Computed values

Compound & Case & Theory & Remark & Segregation energy from its most stable site in bulk Cu (negative if bound) (most stable site) [eV] \\
\hline
tantalum at the Σ7 (111) twist grain boundary in fcc Cu & number of solute atoms per unit GB area = 0.86 nm⁻² & RPBE & the same calculation in r2SCAN missed its lab check & -0.23 \\